Calculated properties

## hydroxylated monoclinic HfO2(-111), with 2.3 terminal OH and 2.3 bridging OH per nm², reaction O-H* + Si3H8 → O-SiH2(SiH3)* + SiH4 (first ligand exchange), 1.31 nm² cell
HSE06-D3(BJ)//r2SCAN+rVV10 results
computed pre-reaction bandgap of the thin slab with surface states included: 5.93 eV
position of the slab's highest filled level on the vacuum scale prior to the reaction step: -7.75 eV
vacuum-referenced LUMO level of the slab prior to the reaction: -1.82 eV
computed HOMO–LUMO gap of the thin slab at the TS (including surface states): 3.59 eV
computed energy gap of the reacted thin slab including surface states once any gaseous product has left: 5.90 eV
vacuum-referenced highest occupied level of the reacted slab once any volatile product has desorbed: -7.56 eV

## O3* → O2* + O* on Ru(0001) precovered with 5.9 Cl/nm², 1.02 nm² cell
harmonic transition-state theory on rev-vdW-DF2 results
remark: this method missed its lab check on clean surfaces' barriers; no saddle, as the path falls straight to the products
log10 of the backward rate constant in site⁻¹ s⁻¹ at 300 °C and unit coverages: -10.6
log10 of the unblocked reaction probability per gas-surface encounter at 300 °C (no blocking by the layer): 0.0

## wurtzite AlN, vacancy–Zr complex (v_N–Zr_Al), charge +1, spin 1/2, about Cs symmetry, nucleus: N with 4 Al at 1.90 to 1.96 Å and 1 Zr at 2.79 Å, 2.79 Å from the atom with the most spin
r2SCAN on HSE06 geometries results
quadrupolar coupling constant CQ for nitrogen-14: 0.68 MHz
Voronoi spin population of the atom: 0.052 electrons

## gas-phase reaction Mo(MeCp)(CO)(NO) + Si(OH)(CH3)(OSiH3)2 → MoH(OSi(CH3)(OSiH3)2)(MeCp)(CO)(NO), second reactant: a molecular model of a silanol beside a methyl; surface modeled: a low-k organosilicate
ωB97X-D3(BJ) results
remark: the path may end in a higher isomer of the product
Hirshfeld (stockholder) charge of molybdenum in the product: 0.51 e

## a shorted capacitor of tetragonal (P4mm) BaTiO3 (001) between VN(001) electrodes, 16 cation planes thick, ending in TiO2 below and BaO above, rock-salt VN strained to fit the film, abrupt single-domain model, polarized away from the top interface
PBEsol on r2SCAN+rVV10 geometries results
remark: the same calculation in HSE06 missed its lab check; carriers spilled into the film in r2SCAN+rVV10, so barriers and fields reflect a pinned band edge, not the interface
n-type Schottky barrier with polarisation pointing away from the interface: -0.43 eV
electron barrier height for polarization directed toward the interface: -0.11 eV
hole barrier height for polarization directed away from the interface: 2.26 eV
EF − EV at the interface that the polarisation points towards: 1.94 eV

## Cu substituting for Ti at the Σ5 (310)[001] symmetric tilt boundary in rocksalt TiN, one solute atom per 0.57 nm²
GGA-PBEsol results
remark: not checked against measurements
Rice-Wang strengthening energy per solute atom (positive = strengthening, negative = embrittling), solute in its most stable site on either fracture surface: -0.41 eV

## monoclinic ZrO2 in P21/c, Y–Hf complex (Y_Zr–Hf_Zr), charge +1, spin 1, about C1 symmetry, nucleus: O with 3 Zr at 2.07 to 2.17 Å, 2.67 Å from the atom with the most spin
HSE06 hybrid DFT results
isotropic hyperfine parameter a for ¹⁷O: -4.82 MHz
¹⁷O anisotropic HFCC A_aniso (A∥ = A_iso + 2A_aniso): -5.08 MHz
¹⁷O NQCC: 0.84 MHz
electric field gradient asymmetry parameter: 0.88
Voronoi spin population of the atom: 0.058 electrons
atomic s spin population ρs (PAW sphere): 0.002 electrons

## Si3N4 on Si(001), Si atom (bonded to 4 Si at 2.32 to 2.37 Å; 3.2 Å from the defect's centre; 7.9 Å into the Si from the other interface) at interstitial H (charge +1; 8.3 Å into the Si from the interface) in a stack
r2SCAN ΔSCF on HSE06 geometries results
remark: atoms' shifts narrowly missed their lab check; one small model of the interface; the frozen core made Si's shifts 12% too large in test molecules
Si 2p CLS vs. the average BE inside defect-free Si: 0.39 eV

## Ge dangling bond with mixed back-bonding (two Si, one Ge) near SiO2-covered relaxed Si0.5Ge0.5(001), 0.5 Å into the Si0.5Ge0.5 from interface 2, total charge 0, reaction: Ge-H + HF → Ge-F + H2
RPBE results
remark: one path at one site in one model; not checked against measurements
ETS − EIS: 1.24 eV

## hydroxylated (101) face of α-cristobalite SiO2 with 4.9 OH nm⁻² present as single silanols, band of the bend of OH bonded to Si (the higher in wavenumber of 2 such; one mode per cell) at the reacting site before the step Hf-O-H* + ZnEt2 → Hf-O-ZnEt* + C2H6 (earlier: HfCl4 binds at O-H and loses Cl as HCl, then H2O replaces the grafted group's Cl with OH, releasing HCl (three times)), 1.6 nm² cell
r2SCAN+rVV10 results
remark: such values missed their lab check in r2SCAN+rVV10
harmonic frequency ω: 1087 1/cm
harmonic frequency with H replaced by D: 809 1/cm

## free-standing (110) slab of monoclinic (P21/c) Hf0.5Zr0.5O2 with 8 cation layers, Hf and Zr in alternate planes, with 1 × (3 O replaced by 2 N) on each face per 38 Å² cell
LDA on r2SCAN+rVV10 geometries results
remark: not checked against measurements
surface energy γ (mean of both faces, relative to the crystal and free NH3 and H2O at 0 K): 3.74 J/m2
energy with respect to the bulk monoclinic (P21/c) phase and isolated NH3 and H2O molecules at 0 K: 1113.8 meV per cation
ΔE_bulk of the parent phase relative to the m-phase (P21/c): 0.3 meV per cation
ΔE per 3 O → 2 N substitution (vs. bare film, NH3 in, H2O out, negative if favorable): 5.000 eV
absolute value of the vacuum-level discontinuity across the film: 0.29 eV

## excess Ag atom dissolved in methylated organosilicate (SiCOH), one –CH3 per Si, charge +1, Fermi level at mid-gap, mean over cells' lowest sites
PBEsol on r2SCAN geometries results
remark: not checked against measurements; the glass is a bond-switching model
dissolution energy relative to bulk Ag: 2.47 eV
formation energy with μ_Ag set to the energy of an isolated Ag atom: -0.62 eV